UO2(OH)2 (Cmce): theory against experiment

### Density
| source | value | notes |
|---|---|---|
| r²SCAN+rVV10 | 6.87 g/cm³ | calculated |
| r2SCAN | 6.711 g/cm³ | calculated |
| lab | 6.73 g/cm³ | α |

### Formation energy
| source | value | notes |
|---|---|---|
| r²SCAN+rVV10 | -2.317 eV/atom | calculated |
| lab | -365.2 kcal/mol, or -2.262 eV/atom | formation enthalpy, α, 298 K |